r2SCAN meta-GGA run on Sn2SrSe5 (space group C2/c, No. 15), no spin finished: average volume per atom = 28.5 A^3/atom
HSE06 hybrid DFT run on Y4N2SeS2 (space group C2/m, No. 12) finished: calculated direct gap E_g^dir = 2.35 eV